{"formula": "SnSiGe2", "sg": "P3m1", "xc": "rSCAN", "density of states within about 0.2 eV of the Fermi level [states/eV per atom]": 0.049}